We ran r2SCAN on CuIn₃P₂Te₂ (space group P4̄m2) and found that its lowest q = 0 optical phonon frequency ν_opt (minus sign if imaginary) is 44.18 cm^-1.

When Y₆Al₂CrN₃ (space group C2/m) is calculated with HSEsol (remark: not the ground state), the density of electronic states g(E) within roughly 0.4 eV on either side of the Fermi level is 0.432 states/eV per atom, the spin polarization near the Fermi level is 5.06 % and the maximum local spin moment is 4.550 μB.

When TlIn₄I₄Br (space group Immm) is calculated with HSE06, the mean atomic volume is 43 Å³/atom.

When HfV3C2N2 (space group P3m1) (on the lattice of HfTa3C2N2) is calculated with LDA, the magnetization M is 0.1 μ_B/atom.

We ran r2SCAN on ordered Ba₀.₂₅Sr₀.₅Ca₀.₂₅Se (space group Cmmm) (-1.5% biaxial strain in the (010) plane) and found that its a-axis length is 8.763 Å, its length of lattice vector b is 12.63 Å, its unit-cell edge length c is 4.372 Å, its crystal density is 4.587 g cm⁻³, its mean nearest-neighbor separation is 3.057 Å and its smallest first-neighbour distance of strontium is 3.097 Å.

When CaScCu₂Pb₂ (space group P3̄m1) is calculated with r²SCAN+SOC, the density of electronic states g(E) within roughly 0.2 eV on either side of the Fermi level is 0.404 states/eV per atom.

We ran r2SCAN on BaTaBiO₆ (space group P312) and found that its mean atomic volume is 17 Å³/atom.

We ran r²SCAN+rVV10 on VPb₂I₆ (space group C2/m) and found that its a-axis length is 16.27 Å, its length of lattice vector b is 4.335 Å, its unit-cell edge length c is 10.40 Å, its crystal density is 5.716 g cm⁻³, its mean nearest-neighbor separation is 3.030 Å and its lattice angle β of the conventional cell is 103.6 °.

When Cs₂TeF₄Cl₂ (space group I4/mmm) is calculated with PBEsol, the vt (polycrystal) is 1.022 km s⁻¹ and the Debye temperature ΘD from the average sound velocity is 109.9 K.

When CaSn₃PbS₅ (space group Imm2) is calculated with r2SCAN (remark: doubtful: the cell and its end members may not have kept one structure), the CaPb₄S₅–CaSn₄S₅ mixing energy (Immm endmembers as reference) is -0.548 meV/atom.

We ran r2SCAN on In5AlN6 (space group P3m1) and found that its crystal density is 6.441 g cm⁻³, its mean nearest-neighbor separation is 2.087 Å, its a-axis length is 3.470 Å, its unit-cell edge length c is 16.93 Å and its mean distance between the nitrogen site and the 4 closest atoms is 2.124 Å.

We ran Stillinger-Weber (force field) on ZnHg₂TeSSe (space group P2₁) and found that its lowest q = 0 optical phonon frequency ν_opt (minus sign if imaginary) is 47.39 cm^-1.

We ran PBEsol on BaCa₈As₅P (space group P1) and found that its crystal density is 3.331 g cm⁻³, its mean nearest-neighbor separation is 2.905 Å, its a-axis length is 8.246 Å, its length of lattice vector b is 8.263 Å, its unit-cell edge length c is 8.700 Å and its As–neighbour distance averaged over the 7 closest atoms is 3.062 Å.

We ran HSE06 on TiPt5P (space group P4/mmm) and found that its K0 is 248 GPa.

When CoPd₇ (space group Fm3̄m) is calculated with HSE06 (remark: without LO-TO splitting), the maximum zone-center phonon frequency (no LO-TO splitting) is 236 cm^-1.

We ran HSE06 on B3N2P (space group I-4m2) (-2.4% uniaxial strain along [110]) and found that its calculated band gap Eg is 1.8 eV.

When RbIn₄I₅ (space group I4/m) (+2.25% biaxial strain in the (001) plane) is calculated with PET-OMAD-S (machine-learned potential), the lowest q = 0 optical phonon frequency ν_opt (minus sign if imaginary) is 13.68 cm^-1.

We ran PBEsol on PdNi₂AgIn₂ (space group Cmmm) and found that its Debye temperature ΘD from the average sound velocity is 279.5 K.

When ordered Sr₀.₅Ca₀.₅Hg₂ (space group Cm) is calculated with HSE06 (remark: doubtful: the reference from which the result counts may be unsound), the CaHg₂–SrHg₂ mixing energy (Imma endmembers as reference) is 9.341 meV/atom.

We ran r²SCAN+D3(BJ) on TiSSe (space group R3̄m) and found that its calculated band gap Eg is 0.0 eV.

When CaAgGa2Si (space group Imm2) (on the lattice of CaCuGa2Si) is calculated with PBEsol, the calculated band gap Eg is 0.0 eV.

When Ti4IrAg (space group P4/mmm) (at 8 GPa) is calculated with vdW-DF3-opt2, the calculated band gap Eg is 0.0 eV.

We ran HSE06 on MgLi2SnTe4 (space group I-4) (at 2 GPa) and found that its lowest q = 0 optical phonon frequency ν_opt (minus sign if imaginary) is 40.13 cm^-1.

When Pb₃HgSTe₃ (space group R3m) is calculated with PBEsol (remark: without LO-TO splitting), the maximum zone-center phonon frequency (no LO-TO splitting) is 180 cm^-1.